Simulation summary

Calculations on NbV2Mn6 [Fmmm] with DFT-r2SCAN yield a shear modulus of 66 GPa and a Young's modulus of 161 GPa.
With DFT-r2SCAN, we obtain for FeNiAs₂ [P2₁/m, monoclinic] a shear modulus of 67 GPa and a Young's modulus of 165 GPa.
Calculations on elpasolite Rb2NaAlF6 [Fm-3m] with DFT-r2SCAN yield a shear modulus of 30 GPa and a Young's modulus of 75 GPa.
With DFT-r2SCAN, we obtain for MnAuGa [P6₃/mmc, hexagonal] a shear modulus of 37 GPa and a Young's modulus of 100 GPa.
Calculations on Al₂IrO₆ [P3̄1m, trigonal] with DFT-r2SCAN yield a shear modulus of 166 GPa and a Young's modulus of 409 GPa.
Calculations on GeMoO₄ [C2/m, monoclinic] with DFT-r2SCAN yield a shear modulus of 126 GPa and a Young's modulus of 326 GPa.
With DFT-r2SCAN, we obtain for CsRb₂In₆ [P4/mmm, tetragonal] a shear modulus of 8 GPa and a Young's modulus of 20 GPa.
Calculations on Fe₇AlN₂ [Fm3̄m, cubic] with DFT-r2SCAN yield a shear modulus of 63 GPa and a Young's modulus of 171 GPa.
With DFT-r2SCAN, we obtain for Cr4CH3 [R-3m] a shear modulus of 114 GPa and a Young's modulus of 258 GPa.
Calculations on GeO₂ [Pnma, orthorhombic] with DFT-r2SCAN yield a shear modulus of 41 GPa and a Young's modulus of 92 GPa. Experimentally, GeO2 (amorphous) has a shear modulus of 18.7 GPa (glass, listed for glass transition range) and a Young's modulus of 43 GPa.
Calculations on Mn₃B₂N [Cmmm, orthorhombic] with DFT-r2SCAN yield a shear modulus of 145 GPa and a Young's modulus of 339 GPa.
With DFT-r2SCAN, we obtain for Y₂MnNiSi₂ [P2₁/m, monoclinic] a shear modulus of 65 GPa and a Young's modulus of 159 GPa.
With DFT-r2SCAN, we obtain for Re2CN3 [P21] a shear modulus of 172 GPa and a Young's modulus of 447 GPa.
With DFT-r2SCAN, we obtain for FePd₂Ag [P4/mmm, tetragonal] a shear modulus of 57 GPa and a Young's modulus of 153 GPa.
Calculations on HfTi₂ [P6/mmm, hexagonal] with DFT-r2SCAN yield a shear modulus of 65 GPa and a Young's modulus of 161 GPa.
Calculations on ZnFe₂S₄ [Ama2, orthorhombic] with DFT-r2SCAN yield a shear modulus of 21 GPa and a Young's modulus of 54 GPa.